DFT results

When the Pd_Au defect (next to 2 Au and 10 Cu) in Au3Cu13 [Amm2] (on 1 of 6 sublattice sites) is calculated with r2SCAN, the DOS near EF (about ±0.4 eV) is 0.286 states/eV per atom.

We ran HSE06 on the Cl_Se defect (4-fold site) in Ti3Se4 [P63/m] (on 1 of 16 sublattice sites) and found that its DOS near EF (about ±0.4 eV) is 0.376 states/eV per atom.